electron-induced dipolar dissociation (DD) of an isolated GaBr molecule into Ga⁺ and Br⁻ / PBE0-D3(BJ)//ωB97X-D3(BJ) (remark: not checked against measurements) / 0 K thermochemical limit for the reaction: 6.95 eV